{"formula": "HfFeB", "sg": "P-62m", "xc": "PBE", "density of states within about 0.2 eV of the Fermi level [states/eV per atom]": 0.450}
{"formula": "tetragonal Ru3NbTa2", "sg": "P4/mmm, tetragonal", "case": "under biaxial strain of -3% in the (001) plane", "xc": "PBE", "density of states within about 0.2 eV of the Fermi level [states/eV per atom]": 0.895, "energy relative to the unstrained cell [meV/atom]": 30.32, "mean in-plane stress, positive in tension [GPa]": -9.361}
{"formula": "cubic AlMn3C", "sg": "Pm-3m, cubic", "case": "under uniaxial strain of -2.4% in the [110] direction", "xc": "PBE", "density of states within about 0.2 eV of the Fermi level [states/eV per atom]": 0.760, "spin polarisation near the Fermi level [%]": -41.92, "largest spin moment on one atom [μB]": 1.340, "energy relative to the unstrained cell [meV/atom]": 6.429, "uniaxial stress, positive in tension [GPa]": -7.834, "expt.": "unstrained AlMn3C (perovskite type, Pm-3m): ordered moment 1.25 μB (for Mn)"}
{"formula": "ScNbSn4", "sg": "F222", "case": "+3% biaxial strain in the (010) plane", "xc": "revPBE", "density of states within about 0.2 eV of the Fermi level [states/eV per atom]": 0.558, "energy relative to the unstrained cell [meV/atom]": 25.94, "mean in-plane stress, positive in tension [GPa]": 5.423}
{"formula": "monoclinic AlZnRe2Mo2", "sg": "Cm, monoclinic", "case": "under biaxial strain of +2.4% in the (100) plane", "xc": "PBE", "density of states within about 0.2 eV of the Fermi level [states/eV per atom]": 0.601, "energy relative to the unstrained cell [meV/atom]": 16.12, "mean in-plane stress, positive in tension [GPa]": 6.915}
{"formula": "ZnSnN2", "sg": "P-6m2", "xc": "PBE+D3", "density of states within about 0.2 eV of the Fermi level [states/eV per atom]": 0.207, "mean Fermi velocity [10⁵ m/s]": 2.823}
{"formula": "rhombohedral Ge", "sg": "R-3m, rhombohedral", "xc": "r2SCAN+rVV10", "density of states within about 0.2 eV of the Fermi level [states/eV per atom]": 0.356, "mean Fermi velocity [10⁵ m/s]": 7.996}
{"formula": "rock-salt LaP", "case": "under +3.6% shear between [110] and [001]", "xc": "r2SCAN", "remark": "doubtful: the k-mesh, or the interpolation on it, may be too coarse", "density of states within about 0.2 eV of the Fermi level [states/eV per atom]": 0.068}